Zn3KRbTe4 (Ima2, #46) by r2SCAN+rVV10 → mean atomic volume 32 Å³/atom